Simulation summary

Compound & Symmetry & Method & Magnetic moment [μB per atom] \\
\hline
ordered Zr$_{0.5}$Ti$_{0.5}$Zn$_{2}$ & #216 & rVV10 & 0.33 \\